With DFT-PBEsol, we obtain for tetragonal AgPtPd2 (P4/mmm, #123) a c-axis resistivity–mean free path product of 5.970 10⁻¹⁶ Ω m², a polycrystalline Poisson's ratio ν (Hill average) of 0.357, a polycrystalline longitudinal sound velocity of 4.473 km/s, a S-wave velocity of the polycrystalline material of 2.109 km/s and an elastic Debye temperature θD of 286.0 K.
Calculations on rhombohedral CdAl4As4S (R3m, #160) (-1% biaxial strain in the (10-10) plane) with DFT-PBEsol yield an out-of-plane strain ε⊥ for the (10-10) orientation of 0.763 %.
Calculations on Pb4Hg2Se2TeS3 (C2) with DFT-PBEsol (remark: without LO-TO splitting) yield a highest Γ-point phonon frequency of 235 1/cm.
With hybrid DFT (HSE06), we obtain for HfMnRuRh (F-43m) a volume of 16 Å^3/atom.
Calculations on α-Bi2SeO5 (+0.8% biaxial strain in the (100) plane) with rVV10 yield an energy relative to the unstrained structure of 0.696 meV/atom and a mean in-plane stress (negative in compression) of 0.836 GPa.
With DFT-PBEsol, we obtain for monoclinic Ta2Nb4CN2 (C2, #5) a bulk modulus B0 of 280 GPa.
Calculations on tetragonal InGa2N3 (I-4m2, #119) (+3% uniaxial strain along [001]) with DD-RSH-CAM (remark: doubtful: the k-mesh, or the interpolation on it, may be too coarse) yield a calculated smallest direct gap of 1.641 eV.
Calculations on rhombohedral KMg2BO3Cl2 (R32, #155) with MS-B86bl yield a me* of 0.54 m0.
Calculations on tetragonal RuAl7 (P4/mmm, #123) with PET-OMat-S (machine-learned potential) yield a volume of 15 Å^3/atom.
Calculations on tetragonal YGaO2Se (P4mm, #99) with DFT (LDA) (remark: doubtful) yield a mh* (harmonic average over directions) of 0.581 m0.
With PET-OMat-S (machine-learned potential), we obtain for monoclinic Li2MgSnSe2Te2 (C2, #5) a Voigt–Reuss–Hill shear modulus of 12.43 GPa, a modulus of elasticity (Hill average) of 32.47 GPa, a polycrystalline Poisson's ratio ν (Hill average) of 0.306, a polycrystalline longitudinal sound velocity of 3.333 km/s, a S-wave velocity of the polycrystalline material of 1.761 km/s and an elastic Debye temperature θD of 189.6 K.
Calculations on tetragonal Tl2SbBi (I-42d, #122) with mBEEF yield a near-Fermi-level density of states (DOS, window half-width ≈ 0.2 eV) of 0.165 states/eV per atom.
Calculations on monoclinic CrGaNbVO8 (Cm, #8) with SevenNet-0 (machine-learned potential) yield a Voigt–Reuss–Hill shear modulus of 38.30 GPa, a modulus of elasticity (Hill average) of 99.87 GPa, a Γ-point frequency of the computational cell's topmost phonon branch of 896.1 1/cm, a CrGaV2O8–CrGaNb2O8 mixing energy (C2/m endmembers as reference) of 4.052 meV/atom, a polycrystalline Poisson's ratio ν (Hill average) of 0.304 and a polycrystalline longitudinal sound velocity of 5.644 km/s.
Calculations on tetragonal NbWMo2Si8 (P4/mmm, #123) with PET-OMat-S (machine-learned potential) yield a bulk modulus B0 of 195 GPa.
Calculations on PbHg2ZnSe4 (Pm) with BEEF-vdW yield a calculated band gap of 0.2 eV.
Calculations on orthorhombic BaSc2Te4 (Cccm, #66) (on the lattice of BaIn2Te4) with DFT (r2SCAN) yield a calculated smallest direct gap of 1.840 eV.
Calculations on cubic Mn3CdN (Pm-3m, #221) (on the lattice of Mn3ZnN) with MS2 yield a magnetic moment of 1.9 Bohr magnetons per atom.
Calculations on orthorhombic Ga3AlAs3N (Pmm2, #25) with hybrid DFT (HSE06) yield a volume of 19 Å^3/atom.
With DFT (r2SCAN), we obtain for Sr4Sn2SiGe3 (Cm) a formation enthalpy of -0.6 eV per atom.
With MS1, we obtain for WTa2Mo6 (P-31m) a volume of 16 Å^3/atom.
With WC, we obtain for tetragonal AuInPd2 (P4/mmm, #123) a near-Fermi-level density of states (DOS, window half-width ≈ 0.2 eV) of 0.304 states/eV per atom.
Calculations on rhombohedral Sc2In2AlN5 (R-3m, #166) (at 3 GPa) with hybrid DFT (HSE06) yield a calculated band gap of 2.6 eV.
With DFT-PBEsol, we obtain for MoPdNi2Ge2 (P4mm) (-0.5% uniaxial strain along [001]) a volume of 13 Å^3/atom.
With DFT (r2SCAN), we obtain for monoclinic CaAgInSe3 (Cm, #8) a calculated smallest direct gap of 0.791 eV.